compound & symmetry & case & method & remark & result & observed \\
\hline
Mg2IrSi & P63/mmc & - & r2SCAN & - & magnetization M 0.00 μ_B/atom & - \\
Ga2O3 & P-3m1 & - & r2SCAN+rVV10 & - & shear modulus of elasticity 27 GPa; Young's modulus 73 GPa & Ga2O3 (β, C2/m): shear modulus = 88 GPa (single crystal), Young's modulus = 261 GPa (single crystal, nanomechanical resonators) \\
Ga3AlTe4 & P3m1 & (0001)-oriented surface & r2SCAN+rVV10 & - & γ_surf 0.12 J/m² & - \\
BaGe2O5 & Cmce & - & HSE06 & - & magnetization M 0.00 μ_B/atom & - \\
Si3SbAs2 & C2/m & - & r2SCAN+D4 & - & density 3.93 g/cm3; ΔE vs. competing phases 60 meV atom⁻¹ & - \\
Hf7Al3B20 & P6/mmm & - & r2SCAN & - & shear modulus of elasticity 165 GPa; Young's modulus 400 GPa & - \\
Ra4Nb6O13 & I4/mmm & - & r2SCAN & - & density 8.17 g/cm3; ΔE vs. competing phases 18 meV atom⁻¹; cohesive energy 6.34 eV/atom; N(EF) 0.14 per eV per atom & - \\
BaY2O4 & P2/m & - & r2SCAN & - & volume 18.3 Å³ per atom & - \\
Cs4TaAsS3 & P-1 & - & HSE06+D3 & - & volume 36.1 Å³ per atom & - \\
Ti6Sn2O & P-3m1 & (0001)-oriented surface & r2SCAN & - & γ_surf 1.45 J/m² & - \\
MgCu2Si2 & I4/mmm & (114)-oriented surface & r2SCAN & - & electron work function 4.62 eV & - \\
PbMn15S16 & R-3m & - & HSE06 & - & ΔEf -1.10 eV/atom & - \\
SrMn3GaAl7Te16 & P1 & - & HSE06 & - & ΔEf -0.66 eV/atom & - \\
NaTi3VO3 & R3m & - & r2SCAN+rVV10 & - & shear modulus of elasticity 105 GPa; Young's modulus 256 GPa & - \\
Mg4Ta3Mo6Ga2C6 & C2/m & (001)-oriented surface & the study of adsorption in HSE06 (starting from r2SCAN's structures) & - & HSE06 ΔE_ads(C) 4.15 eV; HSE06 ΔE_ads(O) -0.66 eV; HSE06 adsorption energy difference ΔE_C* − ΔE_O* 4.81 eV & - \\
Mg7Sc14Zr2Te28Se4 & Cmm2 & - & r2SCAN+rVV10 & - & ΔEf -1.32 eV/atom & - \\
Tb5Ag2Sb & Pna21 & (201)-oriented surface & r2SCAN+rVV10 & - & γ_surf 1.21 J/m² & - \\
antiperovskite Ni3ZnN & - & (100)-oriented surface & r2SCAN & - & r2SCAN E_ads(CO2, molecular) -0.66 eV & - \\
CuAlTe2 & I-42d & - & an optimally tuned hybrid (PBE-based) & - & tuned percentage of short-range HF exchange 25.6 %; position variance ⟨r²⟩ − ⟨r⟩² of the tuning Wannier function 5.20 Å² & - \\
KLiWO4 & Cc & - & HSE06 & - & computed minimum direct band gap 6.69 eV; computed fundamental gap including spin–orbit effects 6.60 eV & - \\
Li2HfAl & F-43m & (111) surface & r2SCAN & - & γ_surf 0.86 J/m² & - \\
Cs2HgSe2 & Pbam & - & r2SCAN+rVV10 & - & magnetization M 0.00 μ_B/atom & - \\
Ti4Ga2C3 & R-3m & - & r2SCAN & - & bulk elastic modulus 158 GPa & - \\
La3ZnO6 & Cmc21 & - & r2SCAN & - & magnetization M 0.10 μ_B/atom & - \\
Ir8Pd3Hg3CdGa3Al6 & Pmm2 & - & r2SCAN & - & ΔEf -0.70 eV/atom & - \\
Fe4Ni5Pt3 & Cmm2 & - & r2SCAN & - & maximum local magnetic moment 3.21 μ_B; net magnetization 1.31 T; modulus of the electron spin polarization P(EF) 46 %; energy advantage of parallel spin alignment over the best alternative arrangement 60 meV per magnetic atom & - \\
NdCoGa & Pnma & - & r2SCAN & - & shear modulus of elasticity 44 GPa; Young's modulus 110 GPa & - \\
ScNi2 & Fd-3m & - & r2SCAN & - & magnetization M 0.00 μ_B/atom & - \\
TlIn3Se4 & I422 & (110)-oriented surface & r2SCAN+rVV10 & - & γ_surf 0.29 J/m² & - \\
Zn5In2Sn5N12 & Pc & (120)-oriented surface & r2SCAN+rVV10 & may be polar & γ_surf 1.70 J/m² & - \\
Cs2BaSrSi2Te6 & C2 & - & r2SCAN & - & density 4.08 g/cm3; ΔE vs. competing phases 8 meV atom⁻¹; cohesive energy 3.49 eV/atom & - \\
SrPbIn2Ge8N14 & P1 & (10-2)-oriented surface & r2SCAN & may be polar & γ_surf 1.71 J/m² & - \\